Simulation summary

When n-type carriers in monoclinic Mg2Si2As3P [C2] is calculated with HSE06 + spin-orbit coupling, the S (900 K, doping 1e+18 cm⁻³) is -530 μV K⁻¹, the S (900 K, doping 1e+19 cm⁻³) is -336 μV K⁻¹ and the S (900 K, doping 1e+20 cm⁻³) is -177 μV K⁻¹. When n-type carriers in monoclinic Mg3SeS2 [Cc] is calculated with HSE06 + spin-orbit coupling, the S (900 K, doping 1e+18 cm⁻³) is -470 μV K⁻¹, the S (900 K, doping 1e+19 cm⁻³) is -278 μV K⁻¹ and the S (900 K, doping 1e+20 cm⁻³) is -135 μV K⁻¹.